YCo4Ga8 (I4/mmm), neutral H interstitial, 26-atom cell, from the pure elements | N12 (remark: doubtful: it includes the strain energy of another functional's geometry) | defect formation energy: 0.20 eV
TaLaCa2N4 (No. 31), neutral N vacancy (site 2 of 3), 32 atoms per supercell, pure elements as reference | r2SCAN | defect formation energy: 3.94 eV
Ti2MnPd9 (P4/mmm), neutral B interstitial, 48-atom cell, from the pure elements | PET-OMat-S (machine-learned potential) | defect formation energy: 0.04 eV
TiHf2GeO8 (No. 47), neutral Hf vacancy (site 1 of 2), 36 atoms per supercell, pure elements as reference | r2SCAN (remark: doubtful) | defect formation energy: 17.02 eV
GaCu2CaGe (No. 44), neutral Ge vacancy, 25 atoms per supercell, pure elements as reference | PBEsol | defect formation energy: 1.60 eV
ZnHg3CdTe5 (No. 8), neutral Te vacancy (site 2 of 5), 30 atoms per supercell, pure elements as reference | mBEEF (remark: doubtful: it includes the strain energy of another functional's geometry) | defect formation energy: 1.32 eV
Al4N3P (No. 36), neutral H interstitial, 48 atoms per supercell, pure elements as reference | r2SCAN+D4 (remark: doubtful: it includes the strain energy of another functional's geometry) | defect formation energy: 1.55 eV
HfSeH2 (No. 160), neutral Hf vacancy, 32 atoms per supercell, pure elements as reference | N12 (remark: doubtful: it includes the strain energy of another functional's geometry) | defect formation energy: 5.94 eV